compound & space group & system & theory & remark & formation energy [eV] \\
\hline
orthorhombic ordered Sc0.25Ga0.25Al0.5N & Cmmm, No. 65 & neutral scandium vacancy defect, 32-atom cell, μi = μi(pure element) & PET-OMat-S (machine-learned potential) & - & 7.82 \\
tetragonal strontium ruthenium gallium nitride Sr2RuGaN & P4/mmm, No. 123 & neutral antisite nitrogen on the gallium sublattice, 30-atom cell, μi = μi(pure element) & DFT-PBEsol & doubtful & 1.85 \\
orthorhombic Ba2AuCu intermetallic & Pmc2_1, No. 26 & neutral copper vacancy defect, 32-atom cell, μi = μi(pure element) & SevenNet-l3i5 (machine-learned potential) & - & -0.06 \\
Y5Sc3As8 & R-3m & neutral Y-on-Sc antisite, 32-atom cell, from the pure elements & PET-MAD-S 1.6 (machine-learned potential) & - & -0.46 \\
orthorhombic Ru2Co3NiAl6 intermetallic & Pmmm, No. 47 & neutral carbon interstitial, 24-atom cell, μi = μi(pure element) & DFT-r2SCAN & - & 2.75 \\
tetragonal Ti5CN4 & I4/mmm, No. 139 & neutral nitrogen vacancy defect (site 2 of 2), 50-atom cell, μi = μi(pure element) & DFT (LDA) & doubtful: it includes the strain energy of another functional's geometry & 3.44 \\
monoclinic ordered In0.75Ga0.25N & Cm, No. 8 & neutral interstitial gallium, 32-atom cell, μi = μi(pure element) & PET-OMat-S (machine-learned potential) & - & 3.98 \\
CaCo3B2 & P6/mmm & neutral Co vacancy, 36-atom cell, from the pure elements & DFT-HSE06 & doubtful: it includes the strain energy of another functional's geometry & 2.36 \\
triclinic tantalum tungsten titanium carbide Ta3WTi2C6 & P-1, No. 2 & neutral carbon vacancy defect (next to 3 Ta and 3 Ti), 24-atom cell, μi = μi(pure element) & r2SCAN+D3(BJ)-ATM & doubtful: it includes the strain energy of another functional's geometry & 1.09 \\
MgZn5S5Se & P3m1 & neutral S vacancy (site 1 of 5), 36-atom cell, from the pure elements & DFT-PBEsol & - & 3.80 \\
rhombohedral Y8SiAs4S3 & R-3m, No. 166 & neutral neon interstitial, 32-atom cell, μi = μi(pure element) & DFT-PBEsol & - & 2.92 \\
rhombohedral Ga7P6As & R3, No. 146 & neutral phosphorus vacancy defect (site 2 of 2), 28-atom cell, μi = μi(pure element) & DFT-r2SCAN & - & 4.04 \\
La2MnIr3Si4 & P-4m2 & neutral Si vacancy (site 2 of 3), 30-atom cell, from the pure elements & PET-OMat-S (machine-learned potential) & - & 1.99 \\
trigonal ordered Cd0.5Hg0.5S0.5Te0.5 & P3m1, No. 156 & neutral sulfur vacancy defect (site 2 of 3), 36-atom cell, μi = μi(pure element) & DFT-r2SCAN & - & 1.69 \\
IrCo4Al5 & Cmmm & neutral Co-on-Al antisite (next to 6 Al, 6 Co and 2 Ir), 40-atom cell, from the pure elements & DFT-PBEsol & - & 2.04 \\
trigonal cesium scandium mercury fluoride CsScHgF6 & P312, No. 149 & neutral krypton interstitial, 27-atom cell, μi = μi(pure element) & DFT-r2SCAN & - & 0.70 \\
orthorhombic iron nickel boride FeNi5B6 & Amm2, No. 38 & neutral boron vacancy defect (site 2 of 4), 36-atom cell, μi = μi(pure element) & SevenNet-l3i5 (machine-learned potential) & - & 0.46 \\
ordered MoS0.5Se0.5Te & - & neutral tellurium vacancy defect (site 2 of 2) in a sheet, 36-atom cell, μi = μi(pure element) & DFT-HSE06 & - & 2.34 \\
rhombohedral cobalt palladium nickel telluride Co2PdNiTe6 & R3, No. 146 & neutral tellurium vacancy defect (site 2 of 2), 30-atom cell, μi = μi(pure element) & DFT-PBEsol & - & 1.70 \\
monoclinic cadmium zinc oxide Cd3Zn4O7 & Cm, No. 8 & neutral oxygen vacancy defect (site 4 of 7), 28-atom cell, μi = μi(pure element) & MACE-MPA-0 (machine-learned potential) & - & 3.27 \\
LiFePb2O6 & R3 & neutral Li-on-Pb antisite (site 1 of 2), 40-atom cell, from the pure elements & DFT-HSE06 & doubtful: it includes the strain energy of another functional's geometry & 4.10 \\
orthorhombic barium magnesium manganese selenide BaMg2MnSe4 & Cmcm, No. 63 & neutral krypton interstitial, 32-atom cell, μi = μi(pure element) & DFT-HSE06 & doubtful: it includes the strain energy of another functional's geometry & 2.66 \\
monoclinic ordered Cd0.625Zn0.375Se & Cm, No. 8 & neutral zinc vacancy defect (site 2 of 3), 32-atom cell, μi = μi(pure element) & DFT-PBEsol & - & 3.10 \\
orthorhombic Fe11Co2Pt2Ni intermetallic & Pmm2, No. 25 & neutral iron vacancy defect (next to 8 Fe), 32-atom cell, μi = μi(pure element) & DFT-PBEsol & - & 1.86 \\